Within MACE-MPA-0 (machine-learned potential), CsRbK2ZnAs2 [R3m] is found to have an elastic tensor component C<sub>44</sub> of 3.86 GPa, a ν<sub>H</sub> of 0.296, an aggregate compressional wave velocity V<sub>P</sub> of 2.643 km s⁻¹, a polycrystalline shear wave velocity of 1.424 km s⁻¹ and a Debye temperature from elastic wave velocities of 136.5 K.
Ba<sub>2</sub>SrNSb [#123] was studied in AM05, where its elastic tensor component C<sub>44</sub> equals 33.71 GPa, its ν<sub>H</sub> equals 0.211, its aggregate compressional wave velocity V<sub>P</sub> equals 3.895 km s⁻¹, its polycrystalline shear wave velocity equals 2.357 km s⁻¹ and its Debye temperature from elastic wave velocities equals 247.2 K.
Sc<sub>2</sub>Si<sub>3</sub>Ge [#166] was studied in MACE-MPA-0 (machine-learned potential) (remark: doubtful: the cell is unstable against strain in DFT), where its elastic tensor component C<sub>44</sub> equals 26.76 GPa, its ν<sub>H</sub> equals 0.346, its aggregate compressional wave velocity V<sub>P</sub> equals 5.345 km s⁻¹, its polycrystalline shear wave velocity equals 2.595 km s⁻¹ and its Debye temperature from elastic wave velocities equals 335.3 K.
Within DFT (PBEsol), ZnGeN2 [R3m] is found to have an elastic tensor component C<sub>44</sub> of 70.49 GPa, a ν<sub>H</sub> of 0.290, an aggregate compressional wave velocity V<sub>P</sub> of 6.699 km s⁻¹, a polycrystalline shear wave velocity of 3.642 km s⁻¹ and a Debye temperature from elastic wave velocities of 535.8 K.
Zr<sub>4</sub>Si<sub>2</sub>CN [#164] was studied in PET-OMat-S (machine-learned potential), where its elastic tensor component C<sub>44</sub> equals 96.29 GPa, its ν<sub>H</sub> equals 0.288, its aggregate compressional wave velocity V<sub>P</sub> equals 6.502 km s⁻¹, its polycrystalline shear wave velocity equals 3.550 km s⁻¹ and its Debye temperature from elastic wave velocities equals 468.3 K.
CaCuAgIn [#216] was studied in DFT (PBEsol), where its elastic tensor component C<sub>44</sub> equals 21.79 GPa, its ν<sub>H</sub> equals 0.372, its aggregate compressional wave velocity V<sub>P</sub> equals 3.660 km s⁻¹, its polycrystalline shear wave velocity equals 1.651 km s⁻¹ and its Debye temperature from elastic wave velocities equals 206.4 K.
Pd4AgAu3 [R-3m] was studied in EAM (force field), where its elastic tensor component C<sub>44</sub> equals 34.82 GPa, its largest normal-mode wavenumber at the simulation cell's Brillouin-zone center equals 194.6 1/cm, its enthalpy of mixing ΔH<sub>mix</sub> from the R-3m end members PdAg and PdAu equals -3.678 meV/atom, its ν<sub>H</sub> equals 0.397, its aggregate compressional wave velocity V<sub>P</sub> equals 3.883 km s⁻¹ and its polycrystalline shear wave velocity equals 1.607 km s⁻¹.
Sr2SeTe [R-3m] was studied in PET-OMAD-S (machine-learned potential), where its elastic tensor component C<sub>44</sub> equals 32.01 GPa, its ν<sub>H</sub> equals 0.226, its aggregate compressional wave velocity V<sub>P</sub> equals 3.701 km s⁻¹, its polycrystalline shear wave velocity equals 2.203 km s⁻¹ and its Debye temperature from elastic wave velocities equals 226.9 K.
Within PET-MAD-S 1.6 (machine-learned potential), Zr<sub>2</sub>MoAu [#123] is found to have an elastic tensor component C<sub>44</sub> of 47.65 GPa, a ν<sub>H</sub> of 0.329, an aggregate compressional wave velocity V<sub>P</sub> of 4.209 km s⁻¹, a polycrystalline shear wave velocity of 2.124 km s⁻¹ and a Debye temperature from elastic wave velocities of 264.2 K.
Within DFT (PBEsol), ScZrRhCu [#216] is found to have an elastic tensor component C<sub>44</sub> of 49.94 GPa, a ν<sub>H</sub> of 0.366, an aggregate compressional wave velocity V<sub>P</sub> of 5.092 km s⁻¹, a polycrystalline shear wave velocity of 2.338 km s⁻¹ and a Debye temperature from elastic wave velocities of 306.5 K.
Within PET-OMat-S (machine-learned potential), Ca<sub>4</sub>ZnAl [#123] is found to have an elastic tensor component C<sub>44</sub> of 21.35 GPa, a ν<sub>H</sub> of 0.206, an aggregate compressional wave velocity V<sub>P</sub> of 4.620 km s⁻¹, a polycrystalline shear wave velocity of 2.810 km s⁻¹ and a Debye temperature from elastic wave velocities of 295.1 K.
NbCoGe [P63mc] was studied in SevenNet-l3i5 (machine-learned potential), where its elastic tensor component C<sub>44</sub> equals 72.09 GPa, its ν<sub>H</sub> equals 0.340, its aggregate compressional wave velocity V<sub>P</sub> equals 5.582 km s⁻¹, its polycrystalline shear wave velocity equals 2.747 km s⁻¹ and its Debye temperature from elastic wave velocities equals 375.8 K.